{"formula": "Ba2SnZrO6", "sg": "P4/mmm", "xc": "MACE-MPA-0 (machine-learned potential)", "bulk modulus K [GPa]": 138}
{"formula": "ordered Ba0.5Ca0.5GeO3", "sg": "P4/mmm", "xc": "rigid-ion Morse (force field)", "remark": "without LO-TO splitting", "maximum zone-center phonon frequency (no LO-TO splitting) [cm⁻¹]": 802}